DFT results

Q: What does optB88-vdW give for v_Ga[0] (12-fold site) in LaCu4Ga6 in P-6m2 (33-atom supercell, referenced to the pure elements) (remark: doubtful: it includes the strain energy of another functional's geometry)?
A: The energy of formation is 0.3 eV.

Q: What does MACE-MPA-0 (machine-learned potential) give for V12Co3Pd in Fm-3?
A: The Hill shear modulus is 68.02 GPa, the E_VRH is 178.7 GPa, the largest normal-mode wavenumber at the simulation cell's Brillouin-zone center is 177.4 1/cm, the alloy formation enthalpy from the Pm-3n parent compounds V3Co and V3Pd is -0.961 meV atom⁻¹, the polycrystalline Poisson's ratio ν (Hill average) is 0.314 and the longitudinal sound speed in the polycrystalline material is 5.856 km s⁻¹.

Q: What does PBEsol+SOC give for L12 NbRh3?
A: The DOS within ~0.4 eV of E_F is 0.633 states/eV per atom.

Q: What does DFT (PBEsol) give for the LaZn2GaGe(010) surface in Imm2 (6.4 Å thick film) (remark: doubtful)?
A: The DOS within ~0.2 eV of E_F is 0.593 states/eV per atom.

Q: What does DFT (r2SCAN) give for the TaPd3(100) surface in P21/m (9.5 Å thick film)?
A: The average nearest-neighbour interatomic distance is 2.675 Å, the separation of the film's two opposite outermost atomic planes is 8.258 Å and the closest atom–atom distance is 2.595 Å.

Q: What does BEEF-vdW give for Ta_Hf in HfZrCTe in P-3m1 (1/8 substitution)?
A: The DOS within ~0.4 eV of E_F is 0.290 states/eV per atom.

Task: estimate the PET-OMat-S+D3(BJ) (machine-learned potential) result for v_Br[0] (site 2 of 3) in ordered ZrI0.5Br2.5 in Amm2 (32-atom supercell, referenced to the pure elements).
Answer: energy of formation 3.8 eV

Q: What does BEEF-vdW give for HfTa2N in P4/nmm?
A: The DOS within ~0.4 eV of E_F is 0.686 states/eV per atom.

Q: What does v2-sregTM give for a slab model of the (100) surface of AuIn8Bi2 (ca. 8 Å thick, in the ordered crystal's own setting, outermost In sites occupied by Ga)?
A: The DOS within ~0.2 eV of E_F is 0.516 states/eV per atom.

Task: estimate the DFT (PBEsol) result for a neutral Si-on-C antisite in CeCr2CSi2 in P4/mmm (24-atom cell).
Answer: mean radial displacement of the defect's first coordination shell (positive outward) 0.172 Å and displacement d_max of the most displaced host atom 0.172 Å

Task: estimate the vdW-DF-C09 result for the AgMnO2(100) surface in C2/m (10.7 Å thick film) (remark: not the ground state).
Answer: magnetic moment 1.0 μB/atom

Q: What does hybrid DFT (HSE06) give for the LuAuSi(11-20) surface in P-6m2 (8.5 Å thick film) (remark: doubtful: it includes the strain energy of another functional's geometry)?
A: The surface energy is 1.5 J m-2.